DFT results

compound  system  theory  remark  dissociation energy at 0 K [eV]
gas-phase reaction CH₂CN⁻ → CN⁻ + CH₂  parent molecule: cyanomethyl radical  ωB97M-V//ωB97X-D3(BJ)  not checked against measurements  3.54
unimolecular decomposition of gaseous Rh(OAc)⁻ to OAc and the atomic anion Rh⁻  -  ωB97M-V//ωB97X-D3(BJ)  not checked against measurements; a ground state's spin is unsure; an atom's spin-orbit lowering may be too small  3.65
gas-phase dissociation CrO2Me2⁻ → CrO2Me⁻ + CH3  -  ωB97M-V//ωB97X-D3(BJ)  not checked against measurements; unsure, as CCSD(T) disagrees; the double hybrid and the other functionals disagree  2.06
gas-phase dissociation InCl2(NMe3)⁺ → InCl2⁺ + NMe3  -  ωB97M-V//ωB97X-D3(BJ)  not checked against measurements  2.55
gas-phase dissociation SiCl4(PMe3)⁻ → SiCl4⁻ + PMe3  -  ωB97M-V//ωB97X-D3(BJ)  not checked against measurements  0.15
NH₂⁻ + AlF fragmentation channel of gas-phase AlF(NH₂)⁻  -  ωB97M-V//ωB97X-D3(BJ)  not checked against measurements  3.02
In(SiCl₃)Cl₂⁻(g) → In(SiCl₃)Cl(g) + Cl⁻(g)  -  ωB97M-V//ωB97X-D3(BJ)  not checked against measurements  2.65
gas-phase dissociation NMe3⁺ → NMe2⁺ + CH3  parent molecule: trimethylamine  ωB97M-V//ωB97X-D3(BJ)  not checked against measurements; a ground state's spin is unsure; the ion is taken intact, though it has a lower isomer  4.38
gas-phase dissociation RuCpH(CO)⁺ → RuH(CO)⁺ + Cp  -  ωB97M-V//ωB97X-D3(BJ)  not checked against measurements  4.39
removal of one neutral oxygen atom from a free, rearranged CrO₂I₂⁺ ion to leave CrOI₂⁺  -  ωB97M-V//ωB97X-D3(BJ)  not checked against measurements; unsure, as CCSD(T) disagrees; the double hybrid and the other functionals disagree; a ground state's spin is unsure; spin-contaminated  3.71
the gas-phase dissociation AlBrI⁺ → AlBr + I⁺  -  ωB97M-V//ωB97X-D3(BJ)  not checked against measurements  4.39
HfH₂F⁻(g) → HfH₂⁻(g) + F(g)  -  ωB97M-V//ωB97X-D3(BJ)  not checked against measurements  7.11
gas-phase dissociation TaCl2(NMe2)⁺ → TaCl(NMe2)⁺ + Cl  -  ωB97M-V//ωB97X-D3(BJ)  not checked against measurements; a ground state's spin is unsure  5.00
WH₂Cl₄⁻(g) → WHCl₄(g) + H⁻(g)  -  ωB97M-V//ωB97X-D3(BJ)  not checked against measurements  4.66
CF₂BrCF₂Br⁻(g) → CF₂BrCF₂(g) + Br⁻(g)  parent molecule: 1,2-dibromotetrafluoroethane  ωB97M-V//ωB97X-D3(BJ)  not checked against measurements  0.82
Mo(CF₃)F₅⁻(g) → Mo(CF₃)F₄(g) + F⁻(g)  -  ωB97M-V//ωB97X-D3(BJ)  not checked against measurements  4.43
gas-phase dissociation Sn(CH2SiMe3)Cl3⁻ → SnCl3⁻ + CH2SiMe3  -  ωB97M-V//ωB97X-D3(BJ)  not checked against measurements  0.71
NiCl₂(NH₃)⁻(g) → NiCl(NH₃)⁻(g) + Cl(g)  -  ωB97M-V//ωB97X-D3(BJ)  not checked against measurements; a ground state's spin is unsure; spin-contaminated  4.99
gas-phase elimination of atomic iodine from AlI₃⁺ yielding AlI₂⁺  -  ωB97M-V//ωB97X-D3(BJ)  not checked against measurements  1.07
gas-phase dissociation GeCl3(SMe)⁺ → GeCl3⁺ + SMe  -  ωB97M-V//ωB97X-D3(BJ)  not checked against measurements  2.12
loss of CO⁺ from gaseous FeH(CO)₂⁺ to leave neutral FeH(CO)  -  ωB97M-V//ωB97X-D3(BJ)  not checked against measurements; a ground state's spin is unsure; a structure keeps a stray imaginary mode  7.55
CHF₂I⁻(g, loosely bound complex) → CHF₂⁻(g) + I(g)  -  ωB97M-V//ωB97X-D3(BJ)  not checked against measurements  2.59
the gas-phase dissociation CFBr2⁺ → CFBr⁺ + Br  -  ωB97M-V//ωB97X-D3(BJ)  not checked against measurements  3.72
gas-phase dissociation InMe(OMe)2⁻ → In(OMe)2 + CH3⁻  -  ωB97M-V//ωB97X-D3(BJ)  not checked against measurements  3.56
gas-phase dissociation SnMe(vinyl)⁺ → Sn(vinyl)⁺ + CH3  -  ωB97M-V//ωB97X-D3(BJ)  not checked against measurements  1.39
gas-phase dissociation Sn(tBu)(NMe2)⁻ → Sn(tBu)⁻ + NMe2  -  ωB97M-V//ωB97X-D3(BJ)  not checked against measurements  2.26
loss of GeH₃⁺ from gaseous GeH₂(GeH₃)⁺ to leave neutral GeH₂  -  ωB97M-V//ωB97X-D3(BJ)  not checked against measurements  2.34
gas-phase dissociation AuMe⁺ → Au + CH3⁺  -  ωB97M-V//ωB97X-D3(BJ)  not checked against measurements  3.05
the gas-phase dissociation SiCpCl⁺ → SiCp⁺ + Cl  -  ωB97M-V//ωB97X-D3(BJ)  not checked against measurements  1.29
gas-phase fragmentation of precursor ion [Fe(C₂H₄)(CO)₄]⁻ (a loose complex) to product ion [Fe(CO)₄]⁻ by neutral loss of C₂H₄  -  ωB97M-V//ωB97X-D3(BJ)  not checked against measurements; the double hybrid and the other functionals disagree  0.11
gas-phase elimination of atomic oxygen from TaO(NH₂)₃⁺ yielding Ta(NH₂)₃⁺  -  ωB97M-V//ωB97X-D3(BJ)  not checked against measurements  4.91
SiH₂BrI⁻(g) → SiH₂Br(g) + I⁻(g)  -  ωB97M-V//ωB97X-D3(BJ)  not checked against measurements  1.09